DFT results

Calculations on tetragonal BaTiO3 (space group P4mm) (+2% biaxial strain in the (110) plane) with BLYP (remark: doubtful: it relaxed to a cell whose proportions differ from the given one's by over 8%) yield an E_strained − E_unstrained of 6.070 meV per atom and a mean in-plane stress (negative in compression) of 3.486 GPa.
With r²SCAN, we obtain for Ge2SeTe (space group Cm) (+1.2% shear strain between [100] and [010]) (remark: doubtful: a label or description may not fit the structure that was computed) an E_strained − E_unstrained of 0.188 meV per atom and a shear stress of 0.182 GPa.